Compound & Case & Theory & Remark & Trap energy ET − Ev in InP band-edge reference, vertical transition +1 → +2 [eV] & Franck-Condon relaxation energy in charge state +2 after the vertical transition from +1 [eV] & Offset ΔQ of the potential energy minima in the configuration coordinate diagram, +2/+1 [amu^½ Å] \\
\hline
O vacancy in the interfacial region between Al₂O₃ and the In-terminated InP(001) substrate & 4.6 Å into the amorphous Al2O3 from interface 1, the upper cation-terminated (001) face of InP against Al2O3, at a site bonded to 3 Al & HSE & one site in one model; one charge is only metastable; a charge may be bound only by the small cell; a lower structure may be missing; this method missed its lab check; includes rebonding & 0.36 & 2.46 & 9.8 \\